{"compound": "Al5P3As2", "system": "(100) slab, about 8 Å thick ({110} on the underlying cubic axes), with N for the outermost As", "method": "PBE", "E_vac − E_CBM [eV]": 3.90}
{"compound": "potassium chloride", "system": "(110) slab, about 9 Å thick", "method": "HSE06@PBE", "E_vac − E_CBM [eV]": 1.19}
{"compound": "CuPt-ordered InAlP2(11-20) surface", "space_group": "R3m, No. 160", "system": "4.0 Å film", "method": "PW91", "E_vac − E_CBM [eV]": 3.59}
{"compound": "1T-tin diselenide", "system": "two-dimensional crystal, 4 layers", "method": "LDA", "E_vac − E_CBM [eV]": 5.46, "expt.": "SnSe2 (P-3m1): electron affinity = 5.18 eV (n-type)"}
{"compound": "GeSiO4", "space_group": "Cmmm", "system": "(100) surface, 6.1 Å film", "method": "PBE0@PBE", "E_vac − E_CBM [eV]": 3.92}
{"compound": "BiSbSeTe2", "space_group": "C2/m, No. 12", "system": "two-dimensional crystal, 1 layer", "method": "HSE06@PBE", "E_vac − E_CBM [eV]": 4.15}
{"compound": "RbLaO2(11-20) surface", "space_group": "R-3m, No. 166", "system": "3.8 Å film", "method": "PBE", "E_vac − E_CBM [eV]": 1.20}
{"compound": "Li2BiNbO6(11-20) surface", "space_group": "R-3, No. 148", "system": "10.3 Å film", "method": "LDA", "E_vac − E_CBM [eV]": 6.39}
{"compound": "SrCaZn4P4(010) surface", "space_group": "C2/m, No. 12", "system": "4.0 Å film", "method": "PBEsol", "E_vac − E_CBM [eV]": 2.75}
{"compound": "YBiI6", "space_group": "R3, No. 146", "system": "two-dimensional crystal, 1 layer", "method": "HSE06@PBE", "E_vac − E_CBM [eV]": 3.14}
{"compound": "InAl2P2As", "space_group": "P3m1", "system": "(11-20) surface, 6.0 Å film", "method": "PBE0@PBE", "E_vac − E_CBM [eV]": 4.41}
{"compound": "GaAlB2N4(010) surface", "space_group": "Cm, No. 8", "system": "5.7 Å film", "method": "PBEsol", "E_vac − E_CBM [eV]": 2.94}
{"compound": "Ga4SeS3", "space_group": "Cm", "system": "sheet, 2 layers", "method": "PBE+D3(BJ)", "remark": "doubtful", "E_vac − E_CBM [eV]": 4.17}
{"compound": "BaSrHf2O6", "space_group": "I-42m", "system": "(100) surface, 11.7 Å film", "method": "vdW-DF-C09", "E_vac − E_CBM [eV]": 1.95}
{"compound": "Mg2Zn3Te5(100) surface", "space_group": "Imm2, No. 44", "system": "8.8 Å film", "method": "PBEsol", "E_vac − E_CBM [eV]": 3.37}
{"compound": "cesium cadmium bromide(10-10) surface", "space_group": "P6_3/mmc, No. 194", "system": "19.8 Å film", "method": "r²SCAN", "E_vac − E_CBM [eV]": 2.42}